| compound | symmetry | case | functional | remark | result | expt. |
|---|---|---|---|---|---|---|
| HfTi3P2 | I4mm | - | AM05 | - | theoretical bandgap 0.00 eV | - |
| CrCo3 | Pm-3m | - | r2SCAN | - | average volume per atom 10.2 Å^3/atom | - |
| Ta3W2V | P4/mmm, No. 123 | - | HSE06 | - | density of states N(E) averaged over approximately EF ± 0.2 eV 0.861 states/eV per atom | - |
| Br2ICl | C2/m | -3% biaxial strain in the (001) plane | rVV10 | doubtful: it relaxed to a cell whose proportions differ from the given one's by over 8%; without LO-TO splitting | highest phonon wavenumber at q = 0 (without LO–TO splitting) 238 cm^-1 | - |
| Zr4TiGa | P4/mmm, No. 123 | - | HISS | - | density of states N(E) averaged over approximately EF ± 0.4 eV 0.860 states/eV per atom | - |
| Al2S3 (aluminium sulphide) | I4_1md, No. 109 | on the lattice of Ga2S3 | DD-r2SCANH | - | theoretical Eg^dir 5.303 eV | unstrained Al2S3 (α, P61): band gap 4.1 eV (300 K) |
| HfNb2Mo3 | Amm2 | on the lattice of TiNb2Mo3 | PBEsol | - | electrical resistivity at 300 K 11.2 μΩ cm | - |
| ZrIrCoAl | F-43m, No. 216 | +2.4% biaxial strain in the (001) plane | SCAN | - | net magnetic moment μ 0.25 μB per atom | - |
| HfTaTi2N2 | Pm, No. 6 | - | r2SCAN | - | heat of formation -1.30 eV atom⁻¹ | - |
| K2AgAuH6 | I4/mmm, No. 139 | - | MN15-L | - | direction-averaged hole mass mh (harmonic mean) 0.364 m0 | - |
| RbKAg2Se2 | P4mm, No. 99 | - | DD-r2SCANH | - | theoretical Eg^dir 1.962 eV | - |
| Zr2Ti2SnSb | I4mm, No. 107 | - | PET-OMAD-S (machine-learned potential) | - | heat of formation -0.61 eV atom⁻¹ | - |
| TiMoCAs | P-6m2 | - | r2SCAN | - | density of states N(E) averaged over approximately EF ± 0.2 eV 0.385 states/eV per atom | - |
| Zn3CdS2Se2 | Cm, No. 8 | - | vdW-DF2 | - | average volume per atom 25.2 Å^3/atom | - |
| Ba4O3 | P-43m, No. 215 | +1.2% biaxial strain in the (111) plane | MACE-MPA-0 (machine-learned potential) | without LO-TO splitting | highest phonon wavenumber at q = 0 (without LO–TO splitting) 293 cm^-1 | - |
| SnSi3Ge2N8 | Pm, No. 6 | - | PBEsol | - | Voigt–Reuss–Hill shear modulus 76.90 GPa; aggregate Young's modulus Y (VRH) 197.8 GPa; max. Γ phonon freq. (computed cell) 989.2 cm^-1; mixing energy relative to SnSi5N8 and SnGe5N8 in the Pm structure 14.61 meV atom⁻¹; Poisson's ratio (Voigt–Reuss–Hill average) 0.286; theoretical Vickers hardness (Hv, empirical model) 11.61 GPa | - |
| CsRbLiRhBr6 | P3m1, No. 156 | - | HSE06 | - | theoretical bandgap 2.82 eV | - |
| Nb4CoIr3 | I4/mmm, No. 139 | - | HSE12s | - | density of states N(E) averaged over approximately EF ± 0.4 eV 0.744 states/eV per atom; max. Γ phonon freq. (computed cell) 265.8 cm^-1; mixing energy relative to NbIr and NbCo in the P4/mmm structure 2.789 meV atom⁻¹ | - |
| ordered Mg0.75Cd0.25Se | P-4m2, No. 115 | - | PBE0-1/3 | - | theoretical bandgap 4.13 eV | - |
| ZrSn2O6 | P-31m | - | PBEsol | - | isotropically averaged refractive index n(λ → ∞) 2.191; double refraction (ne − no) -0.055 | - |
| wurtzite BeO | P63mc | -1% biaxial strain in the (10-10) plane | MS-B86bl | - | strain energy per atom 2.225 meV atom⁻¹; ⟨σ∥⟩ (tension positive) -5.044 GPa | - |
| Cd2HgBe2Se5 | R3m | - | TPSS | - | theoretical bandgap 0.68 eV | - |
| TiCu2Ga | P4/mmm, No. 123 | - | HSE06 | doubtful: it relaxed to a cell whose proportions differ from the given one's by over 8% | C13 94.67 GPa; C33 148.3 GPa; C44 62.85 GPa; Poisson's ratio (Voigt–Reuss–Hill average) 0.335; longitudinal wave speed cL in a polycrystal 5.016 km/s; polycrystalline transverse sound velocity 2.499 km/s | - |
| tetragonal diiron boride | - | - | r2SCAN+rVV10 | - | net magnetic moment μ 1.54 μB per atom | saturation moment per atom 1.27 μB (CuAl2 type) |
| Au2Al2S2TeSe | P1, No. 1 | - | PBEsol | - | heat of formation -0.51 eV atom⁻¹ | - |
| TiTaGe2 | Pmmm, No. 47 | - | SG4 | - | density of states N(E) averaged over approximately EF ± 0.2 eV 0.547 states/eV per atom; mean Fermi speed 5.075 10⁵ m/s | - |
| orthorhombic antimony(III) sulfide | - | - | r2SCAN+rVV10 | - | heat of formation -0.39 eV atom⁻¹ | formation enthalpy -36 kcal/mol (298 K) |
| ScInY2N4 | Cm, No. 8 | - | r2SCAN | - | direction-averaged hole mass mh (harmonic mean) 0.663 m0 | - |
| D019 titanium trialuminide | - | - | PET-OMat-S (machine-learned potential) | - | average volume per atom 15.9 Å^3/atom | - |
| Be2Zn3Se4Te | Imm2, No. 44 | - | PBEsol | - | θD^el 308.6 K | - |
| CsRb2InBr3Cl | Pm, No. 6 | - | HSE06 | doubtful | direction-averaged hole mass mh (harmonic mean) 2.545 m0 | - |
| stannite Cu2CdGeTe4 | - | - | PBEsol | - | heat of formation -0.14 eV atom⁻¹ | - |